Compound & Symmetry & Case & Functional & Result \\
\hline
Sr$_2$V$_2$O$_7$ & C2/m & $\mathrm{Ta_{V}}$, 1 in every 6 substituted & r²SCAN & substitutional energy -0.95 eV \\
YCu2Zn & Pnma & - & r²SCAN & heat of formation -0.28 eV/atom \\